Computed values

compound; case; functional; remark; work of adhesion of VSi2 on Ir [J m⁻²]
fcc/C40 interface with Ir(111) ∥ VSi2(0001); listed from the bottom up, matched at 3:1 surface cells, strained by up to 2%, close-packed rows parallel; GGA-PBEsol; "the same calculation in r2SCAN missed its lab check; an idealized interface"; 5.29